{"formula": "Ti₅TaO₁₂", "sg": "C2/m, No. 12", "case": "N-on-O substitution (N(O)) (site 2 of 5), site fraction 1/24", "xc": "HISS", "electronic density of states near the Fermi level (within about 0.4 eV) [states/eV per atom]": 0.171}
{"formula": "Hf5Te4", "sg": "I4/m", "xc": "DFT-r2SCAN", "electronic density of states near the Fermi level (within about 0.4 eV) [states/eV per atom]": 0.552}